First-principles data

[r2SCAN] SrO₂ (space group Pna2₁): highest zone-centre vibration of the computed cell = 886.0 cm⁻¹
[PBEsol] B19 MoIr (space group Pmma), (001)-plane biaxial strain: -1%: density of states within about 0.2 eV of the Fermi level = 0.677 states/eV per atom, mean Fermi velocity = 5.677 10⁵ m/s, energy relative to the unstrained cell = 6.707 meV/atom, mean in-plane stress, positive in tension = -7.618 GPa
[LDA] SrPb₂SiCl₂ (space group Immm): formation energy = -0.9 eV per atom
[r2SCAN] Y₂S₃ (space group C2/m), fixed Sc₂S₃ cell: lowest optical phonon at the zone centre (negative if imaginary) = 103.3 cm⁻¹